At the HSE06 on r2SCAN geometries level, Ga-site Fe at the Ga core of the 90° Lomer dislocation in GaAs (F-43m) (Burgers vector 1/2⟨110⟩, line along ⟨110⟩, glide plane (001), core structure: 5/7 ring, one defect per 16.0 Å of line) (remark: the same calculation in r2SCAN missed its lab check in Si; may be much too strong, as the cell's other dislocations add to the shear; includes the potential of a charged line, which depends on the cell; the crystal between the cell's cores is strongly sheared) shows a binding energy to the dislocation (positive = attractive) at a Fermi level 0.28 eV above the VBM of 0.24 eV.

According to r2SCAN meta-GGA, a missing As atom near the Al2O3/In0.5Ga0.5As(001) interface, As-terminated on the In0.5Ga0.5As side (1.1 Å into the In0.5Ga0.5As from interface 1, the upper As-terminated (001) face of In0.5Ga0.5As against Al2O3, at a site bonded to 1 Al + 1 Ga + 1 In) (remark: one site in one model; one charge is only metastable; a charge may be bound only by the small cell; the same calculation in HSE06 missed its lab check) has a thermodynamic charge transition level ε(0/-1) referenced to the In0.5Ga0.5As valence band maximum of 0.76 eV.

At the GGA-PBEsol level, the band of the symmetric Ti-O stretch of OH bonded to three Ti (mixed with the Ti-O stretch of O bonded to three Ti; the higher in wavenumber of 2 such; 3 modes per cell) on TiN(111) with the next N layer sites fully taken by O and one third of the O capped with H (cell area 0.9 nm²) (remark: not checked against measurements; an idealized termination) shows an integrated IR absorption intensity per cell, polarised along the surface normal of 0.0 km/mol.

According to BEEF-vdW on rev-vdW-DF2 geometries, an ordered monolayer of the thiol C7H8S (R-SH → RS* + ½ H2, R = benzyl) on clean Cu(100) (remark: not checked against measurements; without the metal adatoms that real thiolates bind; a small difference, which magnifies errors) has a ΔE per added molecule (3.94 → 4.51 molecules/nm², ΔE < 0 favorable) of -0.8 eV and a ΔE per added molecule (4.51 → 5.26 molecules/nm², ΔE < 0 favorable) of 0.1 eV.

According to G0W0@ωB97X-D3(BJ)//ωB97X-D3(BJ), gaseous Ga(NH3) (name: amminegallium) (remark: not checked against measurements) has a negative of the energy of occupied level 1 relative to vacuum, counted from the highest, degenerate levels grouped of 4.9 eV, a negative of the energy of occupied level 2 relative to vacuum, counted from the highest, degenerate levels grouped of 9.3 eV, a negative of the energy of occupied level 3 relative to vacuum, counted from the highest, degenerate levels grouped of 10.0 eV, a negative of the energy of occupied level 4 relative to vacuum, counted from the highest, degenerate levels grouped of 13.1 eV, a negative of the energy of occupied level 5 relative to vacuum, counted from the highest, degenerate levels grouped of 13.4 eV and a negative of the energy of occupied level 6 relative to vacuum, counted from the highest, degenerate levels grouped of 17.7 eV.

At the r2SCAN+rVV10 level, the TiN/o-Hf0.5Zr0.5O2/TiN stack in short circuit ((001)-oriented Pca2_1 film, N-terminated (111) electrodes) (6-cation-layer ordered-alloy film, NaCl-type TiN coherently strained to it, single domain, atomically abrupt interfaces, cubic fluorite as the polarization reference) (remark: not checked against measurements) shows a mean out-of-plane polar shift between the cation and anion sublattices in the bulk of 0.29 Å.

At the HSE06 ΔSCF on r2SCAN geometries level, an O atom (neighbours Ga at 1.82 Å (which has 4 O), Ga at 1.86 Å (4 O), Zn at 2.05 Å (4 O); 2.8 Å from the defect) at an O vacancy with one H 3.3 Å away (charge -1; as H on metal; the missing O was bonded to 2 Ga and 1 Zn; the metals nearest to the vacant site are In at 1.5 Å, Ga at 1.8 Å, Zn at 2.1 Å, In at 3.2 Å and Ga at 3.3 Å) in amorphous In-Ga-Zn oxide (In:Ga:Zn = 1:2:1) (remark: not checked against measurements; a learned potential made the glass; metals trap two of the electrons, and in HSE06 such forms are almost never as stable as charge +1; without the cell's charged background, about 0.2 eV higher per unit of positive charge) shows a ΔBE(O 1s) relative to the O mean in the defect-free film of -0.25 eV.

According to HISS, Ir_Ge in rutile GeO2 (μ_tot(q = 0) = 1 μB, μ_tot(q = -1) = 0 μB) has a configuration coordinate displacement ΔQ for the 0/-1 transition of 0.82 amu^½ Å and a maximum atomic displacement between charge states 0 and -1 of 0.06 Å.

According to RPBE//r2SCAN+rVV10, the etch step CF4(g) → CF3 (on 1 O) + F (on 1 Sn) (CF4 breaking its C-F bond) on bare (110)-oriented rutile SnO2 surface (1.29 nm² surface cell) (remark: not checked against measurements; sensitive to the slab's thickness) has a ΔE_ads prior to reaction (< 0 when bound) of 0.20 eV and a reaction energy ΔEr (product relative to isolated reactants) of -0.93 eV.

At the r2SCAN+rVV10//rev-vdW-DF2 level, the reaction (CH3)2NNH2* → CH3N(CH2)NH2* + H* on Ir(111) precovered with 1.9 (MeCp) per nm² (1.61 nm² cell) (remark: the same calculation in rev-vdW-DF2 missed its lab check on clean surfaces' barriers; the clean surface's cell may differ in width) shows a transition-state energy relative to that on the clean surface, both referenced to the gas phase of 0.61 eV.

According to r2SCAN meta-GGA, N_O–N_O in MgO (most favourable atomic arrangement for each defect charge) (remark: not checked against measurements) has a charge-state +2 relaxation volume, Fermi level pinned to the valence band edge of 14.7 Å³ and a relaxation volume ΔV_rel of the +2 charge state, Fermi energy at the conduction band edge of 34.3 Å³.

At the rev-vdW-DF2 level, the reaction Ni(iPr-dad)2(g) + Al(C2H5)3(g) → NiAl(s) + 2 iPr-dad(g) + 3/2 C2H4(g) + 3/2 C2H6(g) (iPr-dad: 1,4-diisopropyl-1,4-diazabutadiene) (remark: this method missed its lab check, putting depositions too far uphill) shows a ΔE_rxn (electronic) of -0.29 eV, a reaction free energy at 200 °C with each gas at 1 bar of -2.65 eV, a reaction free energy at 300 °C with each gas at 1 bar of -3.11 eV and a reaction free energy at 400 °C with each gas at 1 bar of -3.56 eV.

At the r2SCAN+rVV10//rev-vdW-DF2 level, SiBr2/ScSi(010) (Sc/Si-terminated, axis convention c < a < b) (remark: the same calculation in rev-vdW-DF2 missed its lab check on binding energies) shows a G_ads (harmonic), 10 Pa, 200 °C of -2.36 eV, a G_ads (harmonic), 10 Pa, 300 °C of -2.11 eV and a G_ads (harmonic), 10 Pa, 400 °C of -1.86 eV.

According to optB88-vdW//rev-vdW-DF2, Ru(CH2CHCHCH2)(PhEt) adsorbed on Ru(0001) (PhEt: ethylbenzene) (remark: the same calculation in rev-vdW-DF2 missed its lab check on binding energies; a bond is so stretched that an adsorbate may be little more than its pieces) has a G_ads (harmonic), 10 Pa, 200 °C of -2.13 eV, a G_ads (harmonic), 10 Pa, 300 °C of -1.85 eV and a G_ads (harmonic), 10 Pa, 400 °C of -1.57 eV.

According to r2SCAN meta-GGA, Zr diffusion by exchange with a vacancy in W2C (P-31m) (W-site substitutional–vacancy pair, vacancy also on the W site) (remark: not checked against measurements) has a solute–vacancy binding enthalpy at 0 K (positive when the pair is bound) of 0.10 eV.

At the r2SCAN meta-GGA level, Cd_In–V_P in InP (q = 0) (remark: such values missed their lab check, which had only other elements; one k-point can split like atoms by about 0.3 eV) shows an initial-state P 2p core-level binding-energy shift relative to the perfect crystal, averaged over 2 atoms 4.4 Å from the defect center of 0.21 eV, an initial-state In 3d core-level binding-energy shift relative to the perfect crystal, averaged over 3 atoms 5.1 Å from the defect center of -0.06 eV, an initial-state P 2p core-level binding-energy shift relative to the perfect crystal, averaged over 2 atoms 5.4 Å from the defect center of -0.04 eV and an initial-state ΔBE(P 2p) vs. defect-free crystal (single atom at r = 5.5 Å from defect center) of 0.22 eV.

At the r2SCAN+rVV10 level, the etch step *Al + *OH + HF(g) + H2O(g) → *Al-F + H2O(g) + H2O(g) (HF turning OH into H2O, with H2O as the proton's relay) on AlN(10-10) with coadsorbed OH (one on each surface Al) and H (one on each surface N) (0.93 nm² surface cell) (remark: the surface is metastable, as it has a lower form) shows a vacuum-referenced highest occupied eigenvalue of the slab prior to the step of -6.95 eV, a pre-reaction lowest unoccupied energy level of the slab with respect to vacuum of -1.85 eV and a transition-state shift in the cell's outward dipole moment, referenced to the surface before the step of 0.27 e Å.

According to ωB97M-V/SMD//B3LYP-D4, H3PO4-mediated In–N bond scission in the InN model cluster In(OH)2(H2O)-NH2 in water (3 added explicit waters, c(etchant) = 1 mol/L, via initial addition of the new group to the metal) (remark: this method missed its lab check; the metal has fewer neighbors than in many solids, so may react far more easily than its film; the metal may hold too few waters; ωB97M-V's barriers on metals are below measured ones) has a gas-phase ΔEel part of the activation Gibbs energy at 25 °C of 161.6 kJ mol⁻¹, an implicit solvation term in ΔG‡ (25 °C) of -95.0 kJ mol⁻¹, a vibrational zero-point term in the activation Gibbs energy at T = 25 °C of -8.4 kJ mol⁻¹, a thermal enthalpy component of the free energy barrier at 25 °C of 1.5 kJ mol⁻¹ and a −TΔS contribution to ΔG‡ at 25 °C of -4.8 kJ mol⁻¹.

At the transition-state theory on HSE06-D3(BJ)//r2SCAN+rVV10 level, the ligand transfer F* + SnCl4 → Cl* + SnFCl3, which hands Cl to a top Zn atom (originally bonded to 5 F) on (110) ZnF2 (1.65 nm² surface cell) (remark: r2SCAN+rVV10 missed its lab check on barriers; a higher saddle may lie on the way; the products lie above the transition state) shows a log10 of the rate coefficient in s⁻¹ for crossing the activation barrier from the adsorbed state, 150 °C of 10.0, a log10 of the rate coefficient in s⁻¹ for crossing the activation barrier from the adsorbed state, 250 °C of 10.4 and a log10 of the rate coefficient in s⁻¹ for crossing the activation barrier from the adsorbed state, 350 °C of 10.6.

According to HSE06 on r2SCAN geometries, an O atom (bonded to 1 In and 3 Zn; 3.13 Å from the defect) at an O vacancy (charge 0; the missing O was bonded to 4 Zn; nearest metals Zn at 1.7 Å, Zn at 1.7 Å, Zn at 1.8 Å, Zn at 2.4 Å and Zn at 3.2 Å) in amorphous In-Zn oxide (In:Zn = 1:5) (remark: such values missed their lab check; a learned potential made the glass; the sign means little, as η is near 1) has a ¹⁷O quadrupole coupling constant (C_Q) of 1.92 MHz.

At the DFT-LDA level, polar orthorhombic (Pca2_1) Hf0.5Zr0.5O2, Al on 6.25% of cation sites, Gd on 6.25% of cation sites, compensating O vacancies on 3.12% of O sites (zero pressure, single Hf14Zr14Al2Gd2O62 SQS realization, uniform (no nucleation or domain walls) switching via Pbcm with through-plane O displacement past the cations) (remark: the same calculation in r2SCAN+rVV10 missed its lab check; real films switch at far lower fields) shows an intrinsic Ec from the steepest slope of the path (forward) of 15.3 MV/cm and an intrinsic switching field from the maximum slope of the energy path, backward of 17.7 MV/cm.

At the GGA-PBEsol level, the band of the O-H stretch of OH bonded to Mg and Si (one mode per cell) at the reacting site after the step O-SiMe3* + MgCp2 → O-Mg(C5H5)* + Si(C5H5)Me3 (earlier: SiMe3(NMe2) binds at O-H and loses NMe2 as HNMe2) on α-cristobalite SiO2(101) with 4.9 single silanols per nm² (1.6 nm² cell) (remark: not checked against measurements; the product may have lower forms; rough, from few k-points) shows a per-cell infrared absorption intensity summed over x and y in the surface plane of 53 km/mol.

At the DD-PBE0 level, interstitial H in amorphous In-Sb oxide (In:Sb = 5:1) (Fermi level at the conduction band minimum, against ½H2) (remark: a learned potential made the glass; not checked against measurements) shows a σ(E_f) over sites, q = +1 of 0.26 eV and a SD over sites of the formation energy E_f in the -1 charge state (non-hydride configurations excluded at -1) of 0.19 eV.

At the LAK on r2SCAN geometries level, β-phase Ga2O3 (C2/m) doped on O sites to S/(S + O) = 1.11 at.% (6.3×10²⁰ S atoms/cm³) (neutral-dopant supercell, site adjacent to 3 Ga atoms (1 on tetrahedral sites), cell held at the pristine r2SCAN lattice, spin-orbit coupling omitted) (remark: not checked against measurements) shows a conduction band velocity renormalization v/v_undoped at the nominal Fermi level for one electron per dopant (corrected for Brillouin-zone folding) of 1, an unfolded conduction-band spectral weight at the Fermi level expected for one electron per dopant of 98 %, a fraction of conduction-band weight on sulfur at the level one electron per dopant would fill to of 0.8 % and a wavefunction weight of the undoped conduction band on the replaced atom, at the nominal Fermi level for one electron per impurity atom of 0.5 %.

At the RPBE//r2SCAN+rVV10 level, the reaction Te (adatom) + Si (top layer) → Te (top layer) + Si (adatom) (incorporation of an adatom) on bare Si(001)-(2×1) surface, biaxial strain −3.0% (2.22 nm² surface cell) (remark: not checked against measurements) shows an incorporation energy, with negative values meaning that incorporation is favored of 0.33 eV.

At the TASK level, the P-on-Si substitutional center near the interface of SiO2 with the polar basal planes of 4H-SiC (2.3 Å into the amorphous SiO2 from interface 2, the C face, (000-1), of 4H-SiC against SiO2, at a site bonded to 1 C + 3 O) (remark: one site in one model; its depth differs with its charge; the same calculation in HSE06 missed its lab check) shows a Hubbard U of the defect level, U_eff, with q = 0 as the middle charge state of -2.07 eV.

According to LAK on r2SCAN geometries, an O atom (bonded to 4 Zn; 3.72 Å from the defect) at an O vacancy holding two H (charge 0; as two H on metals; the missing O was bonded to 4 Zn; nearest metals Zn at 2.0 Å, Zn at 2.1 Å, Zn at 2.4 Å, Zn at 2.8 Å and Zn at 2.9 Å) in amorphous Ga-Zn oxide (Ga:Zn = 1:5) (remark: such values missed their lab check; a learned potential made the glass; includes a lasting rearrangement of the glass) has a ¹⁷O quadrupole coupling constant (C_Q) of -2.22 MHz.

According to r2SCAN+rVV10, a C atom (in a molecule with no bond to the surface; bonded to 2 H, N and C) of intact adsorbed BuNH2 on OH/H-terminated Si(100)-(2×1) (one of each per dimer, all OH on the same side of the dimer row) (adsorbate coverage of 0.85 per nm²) (remark: the surface is metastable, as it has a lower form) has an internuclear distance of the carbon-hydrogen bond of 1.09 Å, an internuclear distance of the carbon-nitrogen bond of 1.47 Å, a C-C bond distance of 1.52 Å and a vertical distance above the highest heavy atom of the adsorbate-free surface of 2.1 Å.

At the r2SCAN+rVV10 level, polar orthorhombic (Pca21) HfO2 with Ca on 3.12% of the cation sites and Ta on 6.25% of the cation sites (stress-free, one quasi-random Hf29Ta2CaO64 cell, uniform polarization reversal with the polar and spacer layers swapping roles) shows an average anion displacement relative to the cations of 0.574 Å and a Z* of an anion averaged over its travel of -1.95 e.

According to r2SCAN meta-GGA, Mg_Ti in RuTi (Pm-3m) (remark: not checked against measurements; may not be converged with the cell's size) has a Mg impurity formation energy, referenced to bulk Mg and bulk Ti of 1.06 eV.

According to DD-PBE0 on HSE06 geometries, F_O–Sc_Hf in HfZrO4 (Pc) (polar orthorhombic phase, Hf and Zr in alternate (001) planes, charge +1, spin 1/2, on the O site with 2 Hf and 1 Zr at a mean 2.11 Å, about C1 symmetry, nucleus: O with 2 Zr at 2.03 to 2.27 Å and 1 Hf at 2.12 Å, 2.56 Å from the atom with the most spin) (remark: a lower, rearranged state exists) has an isotropic hyperfine interaction with the oxygen-17 nucleus of -14.0 MHz, an electron–nuclear dipolar coupling constant T for ¹⁷O (A∥ = A_iso + 2T) of -18.2 MHz, a ¹⁷O CQ of 2.09 MHz and an integrated spin magnetization in the atom's Voronoi volume of 0.107 electrons.

According to PBEsol on r2SCAN geometries, Mo_Si in NbSi2 (P6222) (remark: not checked against measurements) has a Mo impurity formation energy, referenced to bulk Mo and bulk Si of 2.62 eV.